Computed values

GGA-PBEsol gives Mg₂In₉Sn (space group P4/mmm, tetragonal) a mean density of states in a window of roughly ±0.4 eV centred on EF of 0.432 states/eV per atom.
r²SCAN predicts that Mn₆Al₁₁Tl (space group Amm2, orthorhombic) (pair in the middle configuration) (remark: not the ground state) has a mean density of states in a window of roughly ±0.4 eV centred on EF of 0.473 states/eV per atom, a spin polarization P close to the Fermi level of -27.87 %, a total magnetic moment per cell of 30.48 Bohr magnetons, a largest local spin magnetic moment μ_spin of 3.067 Bohr magnetons and a pair interaction energy (negative = attractive) of -0.184 eV.
HSE gives the LiMnIrO₆(112̄0) surface (space group P312, trigonal) (slab thickness = 5.0 Å) a CBM depth below vacuum of 6.0 eV.
GGA-PBEsol predicts that the Mg₅Rh₄Ga₂(001) surface (space group P1̄, triclinic) (slab thickness = 7.5 Å) has a specific surface energy of 1.7 J/m².
vdW-DF predicts that the NbRuAu(100) surface (space group Cmcm, orthorhombic) (slab thickness = 6.1 Å) (remark: doubtful: it includes the strain energy of another functional's geometry) has a specific surface energy of 2.0 J/m².
HSE gives VMoMnFeAl (space group R3m, rhombohedral) a mean density of states in a window of roughly ±0.2 eV centred on EF of 0.377 states/eV per atom.
HSE gives Ti substituting for Sc in Sc2CdSe4 (space group I41/amd) (1 in 8) an energy of substitution of 1.6 eV.
LDA predicts that the NbNiSn(110) surface (space group F4̄3m, cubic) (slab thickness = 12.6 Å) has a specific surface energy of 1.8 J/m².
GGA-PBEsol predicts that Ni₄CoAu₂In₃ (space group Pm, monoclinic) has a mean density of states in a window of roughly ±0.4 eV centred on EF of 0.875 states/eV per atom, a spin polarization P close to the Fermi level of -34.77 %, a largest local spin magnetic moment μ_spin of 1.655 Bohr magnetons and a mixing energy relative to Ni₄Au₃In₃ and Ni₄Co₃In₃ in the P2/m structure of 20.24 meV atom⁻¹.
r²SCAN gives the Pd₅Sn(100) surface (space group C2/m, monoclinic) (slab thickness = 8.3 Å) a mean density of states in a window of roughly ±0.2 eV centred on EF of 0.907 states/eV per atom.
LDA gives Al-site Pb (next to 4 P) in Al₄P₃As (space group Pmm2, orthorhombic) (1 out of 16) (remark: doubtful: the moment doesn't fit the electron count, so bands are partly filled on this k-mesh) a total magnetic moment per cell of 0.723 Bohr magnetons and a largest local spin magnetic moment μ_spin of 0.079 Bohr magnetons.
GGA-PBEsol predicts that Ca2Ru2O7 (space group Imma) (remark: doubtful) has a cell parameter a of 7.110 Å, a lattice parameter b of 10.03 Å and a unit-cell edge length c of 7.346 Å.
r²SCAN predicts that neutral antisite Zr on the Co sublattice (6-fold site) in Zr₄Co₇Ge₆ (space group Im3̄m, cubic) (34-atom simulation cell) has a mean density of states in a window of roughly ±0.4 eV centred on EF of 0.519 states/eV per atom.
WC predicts that a (0001)-oriented film of Co (cobalt metal) (about 10 Å thick, with rhodium in place of the outermost cobalt) has a mean density of states in a window of roughly ±0.2 eV centred on EF of 1.343 states/eV per atom, a spin polarization P close to the Fermi level of -17.10 % and a largest local spin magnetic moment μ_spin of 1.760 Bohr magnetons.
r2SCAN+rVV10 gives ScCo₄Sn₂Ge₄ (space group I4̄2m, tetragonal) a formation energy from the elements of -0.2 eV per atom.
rev-vdW-DF2 gives the Ba₂Pt₆SiAs(112̄0) surface (space group R3̄m, rhombohedral) (slab thickness = 13.4 Å) (remark: doubtful: it includes the strain energy of another functional's geometry) a specific surface energy of 1.0 J/m².